First-principles data

α-quartz germanium(IV) oxide, Ti_Ge, charge +1, spin 1/2, about C1 symmetry, nucleus: Ge with 4 O at 1.73 to 1.76 Å, 4.36 Å from the atom with the most spin
functional: PBEsol on HSE06 geometries
remark: a lower, rearranged state exists
⁷³Ge quadrupolar coupling constant: -13.6 MHz
∫(ρ↑ − ρ↓) dV over the atom's Voronoi cell: -0.001 electrons